Simulation summary

With HSE06 on r²SCAN geometries, we obtain for an O atom (bonded to 2 Ga and 2 Zn; 3.83 Å from the defect) at an O vacancy holding one H (charge +1; as H on metal; the missing O was bonded to 2 In and 2 Zn; nearest metals In at 2.0 Å, Zn at 2.2 Å, In at 2.2 Å, Zn at 2.3 Å and Ga at 3.4 Å) in low-density amorphous InGaZnO4 (5.24 g/cm³) (remark: such values missed their lab check; a learned potential made the glass; the sign means little, as η is near 1) an electric quadrupole coupling constant C_Q of the O-17 nucleus of 3.18 MHz.